First-principles data

Formula  Space group  System  Functional  Remark  Result  lab value
Ga3In2P2Sb3  I-4m2  -  CAM-B3LYP  doubtful: differences from other cells or methods may come from unequal k-meshes, smearings or other settings  calculated smallest direct gap 3.373 eV  -
TiMnPtZn  I-4m2  -  PBEsol  -  calculated band gap 0.0 eV  -
LaAlP2O6  R-3m  at 15 GPa  HSE06  -  electron effective mass 0.57 m_e  -
wurtzite ZnSe  -  uniaxial [1-100] strain of -0.75%  PBEsol  -  hole mass (harmonic mean over directions) 0.277 m_e; energy relative to the unstrained cell 0.305 meV/atom; uniaxial stress, positive in tension -0.581 GPa  unstrained ZnSe (zincblende, F-43m): hole mass 0.6 m_e (300 K)
C4H10Cl2N6O4Zn  P2_1/c  under an applied pressure of 2 GPa  PBEsol  -  static dielectric constant 6  -
orthorhombic BeSiN2  -  -  LDA  -  electron effective mass 0.47 m_e  -
LiAlTe2  I-42d  -  rSCAN  -  volume 30 Å³/atom  -
Ta5W2  C2/m  biaxial ε∥ = -1%, (001) plane  PBEsol  -  volume 17 Å³/atom  -
MnPd4CuGa2  P4/mmm  under an applied pressure of 1.5 GPa  PBEsol+DMFT  -  largest lasting moment of a d shell in the paramagnet 3.885 μB; largest instantaneous moment of a d shell 3.985 μB  -
Co3Ag6Sn2Bi  P3m1  -  PET-OMat-S (machine-learned potential)  -  elastic constant C44 18.14 GPa; Poisson's ratio (Hill average) 0.413; longitudinal speed of sound in a polycrystal 3.254 km/s; transverse speed of sound in a polycrystal 1.255 km/s; elastic Debye temperature 161.4 K  -
C2H8CdI2N4Te2  P2_1/c  -  PBEsol+D3(BJ)  doubtful: it includes the strain energy of another functional's geometry  formation energy -0.3 eV/atom  -
Cd2As3I  C2/c  biaxial ε∥ = -1%, (010) plane  PBEsol  -  calculated band gap 0.7 eV  -
Ti4RuAlC2  P-6m2  -  PET-OMat-S (machine-learned potential)  -  shear modulus (Hill average) 68.33 GPa; Young's modulus (Hill average) 179.6 GPa; elastic constant C11 286.7 GPa; elastic constant C12 101.0 GPa; elastic constant C13 88.12 GPa; elastic constant C33 320.1 GPa  -
W3Co2Al3  P-62m  biaxial ε∥ = +1.2%, (11-20) plane  PBEsol  -  volume 14 Å³/atom  -
KFeO6I  P312  under an applied pressure of 5 GPa  PBEsol  -  largest spin moment on one atom 1.676 μB  -
Hf6NO  R-3  -  PET-OMat-S (machine-learned potential)  -  elastic constant C44 88.72 GPa; Poisson's ratio (Hill average) 0.272; longitudinal speed of sound in a polycrystal 4.326 km/s; transverse speed of sound in a polycrystal 2.421 km/s; elastic Debye temperature 309.9 K  -
Pd4AuAgSn4  Pm  -  r²SCAN  -  volume 19 Å³/atom  -
Zr2V2Ge3  C2/m  -  PET-OMAD-S (machine-learned potential)  -  shear modulus (Hill average) 57.15 GPa; Young's modulus (Hill average) 150.5 GPa; Poisson's ratio (Hill average) 0.317; longitudinal speed of sound in a polycrystal 5.443 km/s; transverse speed of sound in a polycrystal 2.818 km/s; elastic Debye temperature 368.5 K  -
CrPt4PdP  P4/mmm  -  PBEsol  -  formation energy -0.3 eV/atom  -
In2B2PAsSb2  Amm2  -  PBEsol  -  formation energy 0.2 eV/atom  -
Ta2MnSe4  C2/m  collinear up-up-down state  LDA  -  magnetic moment 0.2 μB/atom  -
C6H8Cl2N2Ni  P2/c  -  r²SCAN+rVV10  -  shortest distance from Cl to its first shell of neighbours 2.184 Å; longest distance from Cl to its first shell of neighbours 2.377 Å  -
Sc5GaN6  P4/mmm  -  AM05  doubtful: the gap is so narrow that the bands may be crossed or inverted  calculated band gap 0.0 eV  -
InAl5As5Sb  Cm  on the lattice of InAl5P5Sb  PBEsol  doubtful  electron effective mass 0.30 m_e  -